Simulation summary

| formula | symmetry | functional | result |
|---|---|---|---|
| MnS4Zr2 | C2/m | r2SCAN | Mn 3d projected DOS at the Fermi level (states/eV per Mn atom) 0.15; Zr 4d projected DOS at the Fermi level (states/eV per Zr atom) 0.70; S 3p projected DOS at the Fermi level (states/eV per S atom) 0.083 |
| C13H10ClNO | P-1 | HSE06 | calculated E_gap 4.0 eV |
| F7Rb3V2 | I4/mmm | r2SCAN with spin–orbit coupling | m_orb(V) for M ∥ c -0.026 μ_B; orbital moment μ_L of V with magnetisation parallel to [1 −1 0] -0.026 μ_B |
| CsCu2BrCl2 | P21/m | r2SCAN+rVV10 | elastic constant C44 12.5 GPa; elastic constant C55 6.3 GPa; elastic constant C66 14.2 GPa; elastic constant C15 2.5 GPa; elastic constant C25 0.8 GPa; elastic constant C35 -0.7 GPa |
| SrTiF6 | R-3 | r2SCAN | cell volume per atom 17 Å³/atom |
| Ca2Pt7Si12 | P-3 | r2SCAN | ε′(633 nm) 5.7; optical dielectric constant (imaginary part, 633 nm) 20 |
| Ra3In2Bi4 | C2/m | r2SCAN+rVV10 | cell volume per atom 41 Å³/atom |
| CrRh2Se4 | C2/m | r2SCAN | elastic constant C46 3.4 GPa |
| BiPd2Sb | P-6m2 | r2SCAN | CIE 1976 lightness 86; colour parameter a* 0.00; color parameter b* 8; chroma in the CIE L*a*b* colour space 8 |
| CsLiAg2Br4 | I222 | r2SCAN+rVV10 shifted to the HSE06 gap | static refractive index n(0) 1.87; electronic dielectric constant 3.48; n(589 nm) 1.92; zero-frequency electronic birefringence Δn(0) 0.089; refractive-index anisotropy at 589 nm 0.097; Abbe value 23 |
| BaSr2SnN | P4/mmm | r2SCAN+rVV10 | magnetization M 0.1 μ_B/atom |
| Cu2InTh | P6_3/mmc | r2SCAN | number of 5s electrons per indium atom in filled states 1.2; occupied In 5s band centre relative to E_F -5.90 eV; number of 5p electrons per indium atom in filled states 2.4; occupied In 5p band centre relative to E_F -2.32 eV |